Calculated properties

| Crystal | Space group | Case | Functional | Remark | Pair interaction energy E_int (negative values indicate attraction) [eV] |
|---|---|---|---|---|---|
| calcium aluminum nickel oxide Ca4Al5NiO13 | P1, no. 1 | widely separated impurity pair | SevenNet-l3i5 (machine-learned potential) | doubtful: the cell, or its vacuum, may be too small for this result | 0.261 |
| AlGa6CN6 | C2, no. 5 | middle pair | r2SCAN+D3(BJ)-ATM | doubtful | -0.040 |
| mercury bismuth oxide Hg7BiO8 | Cm, no. 8 | widely separated impurity pair | rVV10 | - | -0.821 |
| Al9Ga6As2P10Sb3 | P1, no. 1 | widely separated impurity pair | GFN1-xTB (tight binding) | - | 0.127 |
| gallium rhodium selenide Ga8RhSe7 | Pm, no. 6 | middle pair | PET-OMat-S (machine-learned potential) | doubtful: it includes the strain energy of another functional's geometry | -0.169 |
| Nb9SeS8 | R3m | close pair | DFT-HSE06 | doubtful: it includes the strain energy of another functional's geometry | -0.115 |
| Ta6Y3ON11 | Cm, no. 8 | widely separated impurity pair | HISS | doubtful: it includes the strain energy of another functional's geometry | 1.373 |
| Na8SbSe7 | Cm | far pair | r2SCAN+rVV10 | - | -0.398 |
| Be7FeCu8 intermetallic | I4/mmm, no. 139 | close dopant pair | DFT-PBEsol | doubtful | -0.401 |
| BiSc7Te2Se2 | P1, no. 1 | widely separated impurity pair | DFT (LDA) | doubtful: it includes the strain energy of another functional's geometry | -2.156 |
| CuPd7Ag10 intermetallic | P-1, no. 2 | close dopant pair | PET-MAD-S 1.6 (machine-learned potential) | - | 0.096 |
| Au3Cu12Zn10Ag2 intermetallic | C2/m, no. 12 | close dopant pair | HISS | doubtful: it includes the strain energy of another functional's geometry | 0.060 |